Computed values

Task: estimate the DFT (PBE) result for B2NP (space group P3m1).
Answer: electron effective mass m* 0.42 m0

Task: estimate the rev-vdW-DF2 result for Al2InN6Sc3 (space group C2) (uniaxial strain ε = -3% along [001]).
Answer: electron effective mass m* 0.46 m0

Q: What does DFT (PBEsol) give for GeHfO6Zn2 (space group R3) (at a pressure of 4 GPa)?
A: The electron effective mass m* is 0.31 m0.

Q: What does DFT (PBE) give for MgO6Zn5 (space group P3m1)?
A: The electron effective mass m* is 0.20 m0.

Task: estimate the GLLB-SC result for Al2Ga4InN8Y (space group Pm) (uniaxial strain ε = +1.2% along [100]).
Answer: electron effective mass m* 0.22 m0

Q: What does DFT (PBEsol) give for GaAlAsSb (space group I212121) (remark: doubtful)?
A: The electron effective mass m* is 0.12 m0.

Q: What does DFT (PBE) give for KScSn2O6 (space group P4/mmm)?
A: The electron effective mass m* is 0.21 m0.

Q: What does revTPSS give for YAlN2 (space group C2/m)?
A: The electron effective mass m* is 0.31 m0.

Task: estimate the DFT (LDA) result for Cs2LiLuCl6 (space group R-3m).
Answer: electron effective mass m* 1.13 m0

Task: estimate the DFT (LDA) result for C3GeO8 (space group C2).
Answer: electron effective mass m* 0.90 m0

Q: What does DFT (r2SCAN) give for N8Si3Zr3 (space group C2)?
A: The electron effective mass m* is 0.72 m0.

Q: What does DFT (PBE) give for O6TeW (space group P4/mbm)?
A: The electron effective mass m* is 0.42 m0.

Task: estimate the DFT (PBE) result for CsRbSiBrI5 (space group Imm2) (+2.4% biaxial strain in the (001) plane, other dimensions held).
Answer: electron effective mass m* 0.53 m0

Q: What does DFT (LDA) give for titanium dioxide-B (+1.5% (001) biaxial strain) (remark: doubtful)?
A: The electron effective mass m* is 2.32 m0.
Experiment gives unstrained TiO2 (anatase, I41/amd) an electron mass of 1 m_e (approximate).

Task: estimate the DFT (PBEsol) result for Lu2TaNbO8 (space group P2).
Answer: electron effective mass m* 4.72 m0

Task: estimate the MS2 result for InO3Sc (space group R32) (+2% (0001) biaxial strain).
Answer: electron effective mass m* 0.34 m0

Task: estimate the GFN1-xTB (tight binding) result for 8H-silicon carbide (uniaxial strain ε = +1.5% along [11-20]).
Answer: electron effective mass m* 0.55 m0
Measurements on unstrained SiC (α, wurtzite, P63mc) find an electron mass of 0.6 m_e.

Q: What does DFT (PBEsol) give for MgCdZn2O4 (space group Pm) (+1.5% shear strain between [100] and [010])?
A: The electron effective mass m* is 0.16 m0.

Q: What does DFT (PBEsol) give for ScTaO4 (space group P-4m2)?
A: The electron effective mass m* is 0.65 m0.

Q: What does GLLB-SC give for orthorhombic calcium bromide (uniaxial strain ε = +1% along [010])?
A: The electron effective mass m* is 0.36 m0.

Task: estimate the LDA (VWN) result for 2H-WS2 (space group P63/mmc) (+3% biaxial strain in the (0001) plane, other dimensions held).
Answer: electron effective mass m* 0.43 m0

Q: What does DFT (PBEsol) give for YGaN2 (space group R-3m)?
A: The electron effective mass m* is 0.40 m0.

Task: estimate the PBE+D2 result for AlGaIn2O6 (space group R3).
Answer: electron effective mass m* 0.21 m0

Q: What does DFT (PBEsol) give for GaAlP2 (space group Cm) (+2.4% uniaxial strain along [010], other dimensions held) (remark: doubtful)?
A: The electron effective mass m* is 0.33 m0.